Calculated properties

harmonic transition-state theory on optB88-vdW//rev-vdW-DF2 predicts that HCOOH* → HCO* + OH* on Mo(110) precovered with 5.3 Cl atoms/nm² (supercell area of 1.12 nm²) (remark: the same calculation in rev-vdW-DF2 missed its lab check on clean surfaces' barriers; the layer rearranges into a higher form than its reference, and a lower one may exist; any barrier to entering the layer is left out) has a log10(reaction probability per collision from the gas) at 300 °C, site blocking by the layer ignored of 0.0.